Computed values

Within r2SCAN on HSE06 geometries, a pair made of Nb incorporated on the Zr sublattice and an interstitial F atom in m-ZrO2 (charge +1, spin 1/2, about C1 symmetry, nucleus: Zr with 7 O at 2.07 to 2.29 Å and 1 F at 2.25 Å, 2.22 Å from the atom with the most spin) (remark: a lower, rearranged state exists; the isotropic part is numerically unsure by about 3 MHz; the isotropic part lacks core polarization; in a test radical the isotropic part was over 25% off the all-electron value) is found to have an isotropic hyperfine parameter a for zirconium-91 of 3.33 MHz.
One impact of a neutral 25 eV Ar atom on low-quartz SiO2(0001) with 5.6 HF per nm² in addition to 9.7 geminal silanols per nm² (incident along the normal, aimed at a point 0.1 Å from the highest Si atom, on a line that passes 0.63 Å from O 3.1 Å above the top and 0.63 Å from H 2.6 Å above the top, slab at 0 K, at the moment of the greatest force on the projectile) was studied in r2SCAN molecular dynamics (remark: the total energy wasn't well conserved; one trajectory, not a mean), where its E_kin of the projectile equals 14.01 eV.
AB-type thermal ALD of Rh on the Rh(100) substrate with Rh(acac)(cod) (A) and O2 (B) (doses: 10 Pa for 2 s then 100 Pa for 10 s, with 5 s purges, acac: acetylacetonate, cod: 1,5-cyclooctadiene) was studied in a mean-field microkinetic model on optB88-vdW//rev-vdW-DF2 (worse than guessing on published processes) (remark: this model missed its lab check; the model has no sink for the precursor's carbon, so any that stays limits growth; no sign that the precursor is stable; saturation is unsure, as dense layers rebuild the surface), where its maximum deposition temperature within the ALD window, scanned from 50 to 400 °C equals 400 °C.
Within DFT (r2SCAN), a pair made of Sc incorporated on the Hf sublattice and an O monovacancy in m-HfO2 (charge +1, on the O site with 3 Hf at 2.04 to 2.14 Å) (remark: such values missed their lab check) is found to have an initial-state O 1s BE shift vs. pristine bulk (one atom, 2.0 Å from defect center) of 0.29 eV, an initial-state O 1s BE shift vs. pristine bulk (one atom, 2.1 Å from defect center) of -0.01 eV, an initial-state O 1s BE shift vs. pristine bulk (one atom, 2.3 Å from defect center) of 0.01 eV, an initial-state O 1s BE shift vs. pristine bulk (one atom, 2.4 Å from defect center) of 0.02 eV, an initial-state O 1s BE shift vs. pristine bulk (one atom, 2.9 Å from defect center) of 0.47 eV and an initial-state O 1s BE shift vs. pristine bulk (one atom, 3.0 Å from defect center) of 0.12 eV.
Within r2SCAN+rVV10, Pd incorporated on the In sublattice in ordered In0.75Al0.25As in P-43m (an ordered alloy) (remark: the spin is unsure) is found to have a number of singly occupied orbitals in the 0 charge state of 1.
Within r2SCAN molecular dynamics, the recoil ejection of Si from the surface of 4H-SiC(000-1), with one H on each top C atom (kick along the outward normal to the Si atom, which has 4 Si-C bonds to the surface and lies 1.70 Å below the highest atom, 0.98 nm² cell at 0 K) (remark: not checked against measurements; from the kinematics of one elastic head-on hit from behind, so not a sputtering threshold) is found to have a lowest helium-ion bombardment energy capable of producing the threshold recoil of 39.7 eV, a lowest neon-ion bombardment energy capable of producing the threshold recoil of 17.8 eV, a lowest argon-ion bombardment energy capable of producing the threshold recoil of 17.9 eV, a lowest krypton-ion bombardment energy capable of producing the threshold recoil of 23.1 eV, a lowest xenon-ion bombardment energy capable of producing the threshold recoil of 29.9 eV and a min. e-beam energy for threshold recoil of 188 keV.
Within RPBE on r2SCAN geometries, interstitially incorporated Ga in amorphous W64B20N16 (relaxed from the largest voids, mean over sites) (remark: not checked against measurements; a learned potential made the glass; the glass settled further at some sites) is found to have a dissolution energy relative to bulk Ga of 0.72 eV.
Within harmonic transition-state theory on RPBE//rev-vdW-DF2, the surface reaction IrF6_ads → IrF5_ads + F_ads on Ir(211) with 11.0 × 10¹⁴ cm⁻² of preadsorbed F (1.09 nm² cell) (remark: the layer rearranges into a higher form than its reference, and a lower one may exist; the barrier may be too high, as the path starts above the reactants' lowest state; a lower path, on which other bonds change too, may exist; may be too fast, as any rise to the separated fragments isn't counted; the reactant is unbound in this method, so this means little) is found to have a log10 of the forward rate constant in s⁻¹ at 200 °C of 3.6, a log10 of the forward rate constant in s⁻¹ at 300 °C of 5.2 and a log10 of the forward rate constant in s⁻¹ at 400 °C of 6.4.